We ran PBE+D3(BJ) on GeSSe (No. 156) (remark: doubtful) and found that its lowest q = 0 optical phonon frequency ν$_{opt}$ (minus sign if imaginary) is 130.5 cm⁻¹.

We ran GFN1-xTB (tight binding) on CuPt-ordered InP$_{0.5}$As$_{0.5}$ and found that its average volume per atom is 27 Å³ per atom.

When In$_{6}$Ga$_{2}$Se$_{5}$S$_{3}$ (No. 156) (-3% uniaxial strain along [1-100]) is calculated with PBE+D3(BJ), the calculated lowest direct band-gap energy E$_{dir}$ is 0.630 eV.

When PdIn$_{2}$ (No. 71) is calculated with GGA-PBEsol, the average volume per atom is 19 Å³ per atom.

When ordered In$_{0.25}$Sc$_{0.75}$N (No. 187) (+2.25% shear strain between [11-20] and [0001]) is calculated with PBE+D3(BJ)-ATM, the hole effective mass (harmonic mean over directions) is 0.299 m_e, the ΔE vs. the undeformed cell is 2.386 meV/atom and the shearing stress is 2.487 GPa.

We ran PBE0 on ordered Ti$_{0.5}$Zr$_{0.5}$S$_{2}$ (No. 164) and found that its calculated E$_{g}$ is 1.7 eV.

When Ga$_{4}$ScAlN$_{6}$ (No. 8) (-3.6% uniaxial strain along [001]) is calculated with r²SCAN, the average volume per atom is 12 Å³ per atom.

We ran GGA-PBE on rock-salt TiC (Fm-3m) and found that its DOS near E$_{F}$ (about ±0.2 eV) is 0.151 states/eV per atom and its mean carrier speed at the Fermi energy is 5.673 10⁵ m/s.

We ran HSE on Y2CoTiO6 (Fm-3m) (remark: doubtful: the run may have ended in a false, metastable or unconverged electronic or spin state) and found that its largest single-site spin moment (m$_{max}$) is 0.800 μB.

When CsNS (No. 38) is calculated with DFT-LDA, the lowest q = 0 optical phonon frequency ν$_{opt}$ (minus sign if imaginary) is 112.7 cm⁻¹.

We ran PBE+D3(BJ) on LiHgP (F-43m) (+1% biaxial strain in the (111) plane) and found that its average volume per atom is 19 Å³ per atom.

We ran r²SCAN on TaNb3C2N2 (I4/mmm) and found that its calculated E$_{g}$ is 0.0 eV.